Formula  Space group  System  Method  Work function Φ [eV]
(110) AlTa2W surface  P4/mmm  d_slab = 7.0 Å  r2SCAN  4.92